Computed values

We ran DFT-r2SCAN on the O_i–O_i pair in hexagonal lanthana (space group P-3m1, #164) (charge -2, at a 6-fold site of O, C1 symmetry, local vibrational mode: the 6th highest of 6, mostly of atoms other than the defect's O and O) (remark: its lab check passed, but had no case like this; may lie within the host's longitudinal optical band) and found that its change in harmonic vibrational wavenumber when oxygen-18 replaces both oxygen-16 atoms of the defect is -1.4 cm^-1.
When an N atom (bonded to 2 C and Zr; one of 2 alike) of intact adsorbed Zr(NMe2)4 on bare monoclinic HfO2(-111) (coverage 0.76 per nm²) is calculated with r2SCAN ΔSCF on r2SCAN+rVV10 geometries (remark: not checked against measurements), the ΔBE(N 1s) relative to N bound to 2 C and Zr in Zr(NMe2)4(g) is -0.41 eV, the nitrogen 1s binding-energy shift due to initial-state effects, relative to N bonded to 2 C and Zr in an isolated TDMAZr molecule is 0.53 eV and the core-hole screening contribution to the nitrogen 1s shift relative to N bonded to 2 C and Zr in gaseous Zr(NMe2)4 is -0.94 eV.
We ran optB88-vdW//rev-vdW-DF2 on CH2OH* on Mo(110) at an acac precoverage of 2.3 nm⁻² (1.75 nm² cell, acac: acetylacetonate) (remark: the same calculation in rev-vdW-DF2 missed its lab check on clean surfaces; the layer has a lower arrangement that the search missed) and found that its energy of formation from CH4(g), H2O(g) and H2(g) is 1.04 eV.
When an orthorhombic (Pca2_1) HfO2(001) ferroelectric capacitor with Rh(111) electrodes at zero bias (8 cation monolayers, single-domain state, abrupt contacts to face-centred cubic Rh strained onto the film, P defined relative to centrosymmetric cubic fluorite) is calculated with LDA on r2SCAN+rVV10 geometries (remark: not checked against measurements; the electrode is strained by up to 5.8%), the electric field in the film perpendicular to the interfaces (positive in the polarisation direction) is 3.8 MV/cm.